First-principles data

| Formula | Space group | Method | Computed bandgap energy [eV] |
|---|---|---|---|
| Cr$_4$Ru | I4/m, #87 | HSE06 | 0.00 |